First-principles data

crystal	symmetry	theory	absorption of a small sphere in water (400 to 700 nm) [μm²/μm³]	absorption of a small sphere in water (700 to 1350 nm) [μm²/μm³]
rhombohedral In6CuNiBa2	R-3m, no. 166	r²SCAN	16	3.3
orthorhombic GaHo	Cmcm, no. 63	r²SCAN	19	6.9
tetragonal GaIn3Pd4	P4/mmm, no. 123	r²SCAN	28	4.2
cubic TiCu6GeS8	F-43m, no. 216	r²SCAN	14	9.5
orthorhombic AlMg4Sc3	Immm, no. 71	r²SCAN	22	4.1
cubic AgCa	Pm-3m, no. 221	r²SCAN	48	7.7
rhombohedral ZnTiHfC	R3m, no. 160	r²SCAN	15	5.1
YNi4Al	Cmmm	r²SCAN	21	4.6
ZrTi2Ir3	P4/mmm	r²SCAN	9.5	4.2
tetragonal Pt2Li3P	I4_1/amd, no. 141	r²SCAN	13	7.3
monoclinic Pd3Sr2Ge2	C2/m, no. 12	r²SCAN	20	5.4
orthorhombic ScFr2Te3	Cmcm, no. 63	r2SCAN+rVV10	8.6	13
cubic NiSr4	Pm-3m, no. 221	r²SCAN	46	6.8
tetragonal CuPt4Sr2Sb3	P-4m2, no. 115	r²SCAN	21	8.5
orthorhombic Cu3Pd5	Cmmm, no. 65	r²SCAN	19	4.0
SnSbSe4	P2/m	r2SCAN+rVV10	6.0	4.3
monoclinic AlCuSr	C2/m, no. 12	r²SCAN	31	5.5
tetragonal Ga3ZnY4	P4/mmm, no. 123	r²SCAN	12	3.0
cubic Zn4PdCa	F-43m, no. 216	r²SCAN	14	1.7
CaCu5In	I-4m2	r²SCAN	26	2.8
monoclinic ZnAu6Ge2	C2/m, no. 12	r²SCAN	15	3.2
Y6GaAl5	Cmmm	r²SCAN	12	2.7
Mg4Ag	I4/mmm	r²SCAN	5.7	1.8
hexagonal Ga3CoZr2	P6_3/mmc, no. 194	r²SCAN	12	5.0
orthorhombic Mg3Ca2Sr2	Cmmm, no. 65	r²SCAN	41	7.7
tetragonal BiPd6Hf	P4/mmm, no. 123	r²SCAN	11	3.9
Ba3ZnIn	Cmcm	r2SCAN+rVV10	36	7.1
orthorhombic Al9Ag2La3	Immm, no. 71	r²SCAN	13	4.1
Y6GeP2S3	C2/m	r²SCAN	14	17
Tb2Al	Pnma	r²SCAN	17	5.3
Cu5ZnGa2	I4/mmm	r²SCAN	21	3.0
orthorhombic WTiB3	Cmcm, no. 63	r²SCAN	14	4.6